{"formula": "single N-for-O substitution in an amorphous oxide with cation composition In:Ga:Zn = 1:2:1", "xc": "DD-PBE0", "remark": "a learned potential made the glass; not checked against measurements, and a related check on crystals missed", "SD of the (+1/-1) CTL over sites [eV]": 0.23, "site-to-site spread (1σ) in the (+1/-1) defect level position above Ev [eV]": 0.24}
{"formula": "a-In2O3:H_i", "xc": "hybrid DFT (HSE06)", "remark": "a learned potential made the glass; not checked against measurements; the RPA puts such levels lower in energy; some of its traps are shallow in r2SCAN, and may ionise in a larger cell", "SD of the (+1/-1) CTL over sites [eV]": 0.28, "std. dev. of ε(+1/-1) across sites, each charge state taken after any hop to lower energy [eV]": 0.27}
{"formula": "single N-for-O substitution in an amorphous oxide with cation composition In:Ga:Zn = 2:1:1", "xc": "HISS", "remark": "a learned potential made the glass; not checked against measurements, and a related check on crystals missed", "SD of the (+1/-1) CTL over sites [eV]": 0.28, "site-to-site spread (1σ) in the (+1/-1) defect level position above Ev [eV]": 0.30}
{"formula": "pair of hydrogen atoms in a single oxygen vacancy in a-InGaZnO4 at a low density of 5.53 g/cm³", "xc": "HSE06 (relaxed in HSE06)", "remark": "a learned potential made the glass; not checked against measurements; the RPA puts such levels lower in energy", "SD of the (+2/0) CTL over sites [eV]": 0.17, "std. dev. of ε(+2/0) across sites, each charge state taken after any hop to lower energy [eV]": 0.18}